Calculated properties

Task: estimate the DFT-r2SCAN result for MgNiB4 [Cmmm].
Answer: volume per atom 9 Å3/atom

Q: What does r2SCAN+U give for Cu2Nb4O11 [C2/c, no. 15]?
A: The volume per atom is 12 Å3/atom.

Q: What does DFT-r2SCAN give for CoAl5Te3O18 [Cmm2, no. 35]?
A: The volume per atom is 10 Å3/atom.

Q: What does DFT-r2SCAN give for Nd2B5C3 [Amm2]?
A: The volume per atom is 11 Å3/atom.

Task: estimate the DFT-r2SCAN result for orthorhombic zinc tin nitride [Pna21, no. 33].
Answer: volume per atom 13 Å3/atom

Task: estimate the DFT-r2SCAN result for ZnGaF5 [P-1, no. 2].
Answer: volume per atom 11 Å3/atom

Q: What does HSEsol give for LaSb3Te7Se2 [C2221, no. 20]?
A: The volume per atom is 34 Å3/atom.

Task: estimate the r2SCAN+rVV10 result for Sb2TeS2 [Pm, no. 6].
Answer: volume per atom 28 Å3/atom